[r²SCAN] Sr2AuSb (space group Fm-3m, no. 225), (110)-oriented surface, 13.7 Å thick film: ionization energy = 3.27 eV
[WC] K2MgGeS4 (space group I-42m, no. 121), (100)-oriented surface, 3.8 Å thick film: ionization energy = 5.83 eV
[r²SCAN] MgTe, (010) film, about 14 Å thick: ionization energy = 6.11 eV
[HSE] CdIn4Sb4S (space group R3m, no. 160), (11-20)-oriented surface, 4.5 Å thick film: ionization energy = 5.26 eV
[HISS+SOC] CaBi2O4 (space group Fdd2), (010) surface, 8.9 Å film: ionization energy = 5.88 eV
[HSE03] Ba2AgSbO6 (space group I4/m, no. 87), (100)-oriented surface, 11.2 Å thick film: ionization energy = 6.41 eV
[BEEF-vdW] ScPoBr (space group Pmmn), sheet, 1 layer: ionization energy = 5.08 eV
[WC] ordered InP0.2As0.8 (space group Imm2, no. 44), (100)-oriented surface, 6.4 Å thick film: ionization energy = 4.97 eV
[LDA] ordered In0.25Al0.75N (space group R3m, no. 160), (11-20)-oriented surface, 4.8 Å thick film: ionization energy = 5.28 eV
[GGA-PBEsol] SrZnO2 (strontium zincate) (space group Pnma, no. 62), (100)-oriented surface, 14.5 Å thick film: ionization energy = 5.06 eV
[GGA-PBEsol] Cs5CuSb2 (space group R-3m, no. 166), (11-20)-oriented surface, 15.9 Å thick film: ionization energy = 2.15 eV
[GGA-PBEsol] MgCuAs (space group P3m1, no. 156), (11-20)-oriented surface, 6.2 Å thick film: ionization energy = 4.44 eV
[LDA] HgSe (space group Pmn21), (110) surface, 7.8 Å film: ionization energy = 5.62 eV; vs observed: HgSe (F-43m): ionisation energy = 5.8 eV (photoelectric threshold)
[HSE] BaCaTe4 (space group P4/nbm), (100) surface, 6.9 Å film: ionization energy = 5.55 eV
[rVV10] MoReS4 (space group Pm, no. 6), 2D sheet, 2-layer stack: ionization energy = 4.84 eV
[GGA-PBEsol] CaSe2O5 (calcium pyroselenite) (space group C2/c, no. 15), (001)-oriented surface, 5.4 Å thick film: ionization energy = 6.50 eV